Calculated properties

We ran ωB97M-V//ωB97X-D3(BJ) on gaseous LaI2 (name: lanthanum diiodide) and found that its proportion of La 6s character in the extra electron's orbital in the optimised anion structure is 64 %, its proportion of La 5d character in the extra electron's orbital in the optimised anion structure is 32 % and its r.m.s. radius of the attached electron's orbital in the geometry-optimised anion is 2.5 Å.
We ran ωB97M-V//ωB97X-D3(BJ) on gaseous LaEtCl2 (name: dichloro(ethyl)lanthanum) and found that its proportion of La 6s character in the extra electron's orbital in the optimised anion structure is 41 %, its proportion of La 5d character in the extra electron's orbital in the optimised anion structure is 38 %, its proportion of the additional electron's orbital in the relaxed negative ion not described by the free atoms' occupied shells is 20 % and its r.m.s. radius of the attached electron's orbital in the geometry-optimised anion is 2.5 Å.
When gaseous LaCl2(NMe2) (name: dichloro(dimethylamido)lanthanum) is calculated with ωB97M-V//ωB97X-D3(BJ), the proportion of La 6s character in the extra electron's orbital in the optimised anion structure is 45 %, the proportion of La 5d character in the extra electron's orbital in the optimised anion structure is 34 %, the proportion of the additional electron's orbital in the relaxed negative ion not described by the free atoms' occupied shells is 19 % and the r.m.s. radius of the attached electron's orbital in the geometry-optimised anion is 2.6 Å.
We ran ωB97M-V//ωB97X-D3(BJ) on gaseous La(iPr-fmd)2 (name: bis(N,N'-diisopropylformamidinato)lanthanum) and found that its proportion of La 6s character in the extra electron's orbital in the optimised anion structure is 49 %, its proportion of La 5d character in the extra electron's orbital in the optimised anion structure is 36 %, its proportion of the additional electron's orbital in the relaxed negative ion not described by the free atoms' occupied shells is 9 % and its r.m.s. radius of the attached electron's orbital in the geometry-optimised anion is 3.2 Å.